Computed values

Formula & Symmetry & Case & Theory & Atomic volume [Å^3/atom] \\
\hline
CaWO3 & Pm-3m & at 4 GPa & PBEsol & 12 \\